DFT results

crystal; system; theory; computed electronic band gap [eV]
intermetallic Mg2ScSn3; slab model of the (100) surface, thickness ≈ 9 Å, indexed as {110} in the underlying tetragonal cell; HSE06; 0.00